1. SiSn (Imm2): r²SCAN B_0 63 GPa
2. ReC₂ (P6₃/mmc), with the lattice vectors of ReB₂: GGA-PBEsol bulk resistivity × MFP, c direction 3.364 10⁻¹⁶ Ω m²
3. Zr3HfO8 (P-4m2), -1.5% biaxial strain in the (110) plane: GGA-PBEsol cell volume per atom 10.7 Å³/atom
4. Li4TeSeO8 (Amm2), -1.5% biaxial strain in the (001) plane: GGA-PBEsol strain energy 1.616 meV atom⁻¹, average in-plane stress (σ_xx + σ_yy)/2 (tensile > 0) -1.225 GPa
5. NbW₂TiC₄ (Pmm2), P = 15 GPa: GGA-PBEsol cell volume per atom 10.1 Å³/atom
6. NbNa₃O₈ (I4̄2m): GGA-PBE (remark: doubtful) m_h* (harmonic average over directions) 5.771 m_0
7. CdIn2HfO6 (P-6m2): SevenNet-l3i5 (machine-learned potential) (remark: without LO-TO splitting) ω_max(Γ) 670 cm^-1
8. Mg5ZnS6 (C2/m), -2% uniaxial strain along [100]: r²SCAN longest center-to-vertex distance in the S coordination polyhedron 2.606 angstrom, average transverse strain 0.438 %
9. SnSiO4 (Pmn21), Pm order with 33% unlike pairs: SevenNet-l3i5 (machine-learned potential) energy relative to the Pmn21 ordering 0.000 meV atom⁻¹
10. Zn₅CdS₆ (P3m1), P = 1 GPa: HSE06@PBE theoretical energy gap 2.68 eV
11. NiCaCl₅ (C2/c): GGA-PBEsol cell volume per atom 22.2 Å³/atom
12. WV3SeTe7 (Pm), +1% biaxial strain in the (001) plane, other dimensions held: r2SCAN+rVV10 mean distance to the closest neighbouring atom 2.660 angstrom, shortest Te nearest-neighbour distance 2.630 angstrom, longest center-to-vertex distance in the Te coordination polyhedron 2.848 angstrom